{"formula": "MnFe8", "sg": "I4/mmm", "case": "(100)-oriented surface, 8.4 Å thick layer", "xc": "GGA-PBEsol", "mean nearest-neighbour (NN) spacing [Å]": 2.378, "extent of the slab's atomic coordinates along the surface normal [Å]": 6.912, "minimum nearest-neighbour distance [Å]": 2.353}
{"formula": "Nb4BSi", "sg": "P4/mcc", "case": "(101)-oriented surface, 7.6 Å thick layer", "xc": "r²SCAN", "mean nearest-neighbour (NN) spacing [Å]": 2.353, "extent of the slab's atomic coordinates along the surface normal [Å]": 6.130, "minimum nearest-neighbour distance [Å]": 1.928}
{"formula": "NbRuNiAl", "sg": "I-4m2", "case": "(100)-oriented surface, 8.0 Å thick layer", "xc": "r²SCAN", "mean nearest-neighbour (NN) spacing [Å]": 2.544, "extent of the slab's atomic coordinates along the surface normal [Å]": 6.266, "minimum nearest-neighbour distance [Å]": 2.493}
{"formula": "Nb8Ru", "case": "(101) film, about 9 Å thick ({310} on the underlying cubic axes), with Ta for the outermost Nb", "xc": "GGA-PBEsol", "mean nearest-neighbour (NN) spacing [Å]": 2.648, "geometric thickness (center to center of the outermost atoms) [Å]": 7.888, "distance from a substituent to the closest unsubstituted atom of the slab [Å]": 2.538}
{"formula": "Cd5ZnO6", "sg": "C2/m", "case": "(010)-oriented surface, 14.7 Å thick layer", "xc": "r²SCAN", "mean nearest-neighbour (NN) spacing [Å]": 2.222, "extent of the slab's atomic coordinates along the surface normal [Å]": 12.99, "minimum nearest-neighbour distance [Å]": 2.060}
{"formula": "Au3Ag2In4", "sg": "P3m1", "case": "(11-20) surface, 6.7 Å film", "xc": "r²SCAN", "mean nearest-neighbour (NN) spacing [Å]": 2.753, "extent of the slab's atomic coordinates along the surface normal [Å]": 5.039, "minimum nearest-neighbour distance [Å]": 2.694}
{"formula": "WSnS4", "sg": "Pmmn", "case": "nanosheet, number of layers: 1", "xc": "r2SCAN+rVV10", "mean nearest-neighbour (NN) spacing [Å]": 2.445, "geometric thickness (center to center of the outermost atoms) [Å]": 3.112, "unit cell dimension a [Å]": 3.357, "unit-cell parameter b [Å]": 6.227}
{"formula": "WIr2Al", "case": "slab model of the (110) surface, approximately 10 Å thick, with Ag on the outermost Al sites", "xc": "GGA-PBEsol", "mean nearest-neighbour (NN) spacing [Å]": 2.597, "geometric thickness (center to center of the outermost atoms) [Å]": 9.030, "distance from a substituent to the closest unsubstituted atom of the slab [Å]": 2.801}
{"formula": "Zr3CoGe2", "sg": "Pnma", "case": "(001)-oriented surface, 10.4 Å thick layer", "xc": "r²SCAN", "mean nearest-neighbour (NN) spacing [Å]": 2.535, "extent of the slab's atomic coordinates along the surface normal [Å]": 9.149, "minimum nearest-neighbour distance [Å]": 2.343}
{"formula": "AgZn4", "sg": "I4/m", "case": "(110)-oriented surface, 4.3 Å thick layer", "xc": "r²SCAN", "mean nearest-neighbour (NN) spacing [Å]": 2.579, "extent of the slab's atomic coordinates along the surface normal [Å]": 2.815, "minimum nearest-neighbour distance [Å]": 2.540}
{"formula": "LaRhSi2", "sg": "P2_1/m", "case": "(010)-oriented surface, 8.2 Å thick layer", "xc": "r²SCAN", "mean nearest-neighbour (NN) spacing [Å]": 2.545, "extent of the slab's atomic coordinates along the surface normal [Å]": 6.295, "minimum nearest-neighbour distance [Å]": 2.312}
{"formula": "Cs2SeF4Cl2", "sg": "I4/m", "case": "(101) surface, 11.6 Å film", "xc": "GGA-PBEsol", "mean nearest-neighbour (NN) spacing [Å]": 2.267, "extent of the slab's atomic coordinates along the surface normal [Å]": 8.871, "minimum nearest-neighbour distance [Å]": 1.894}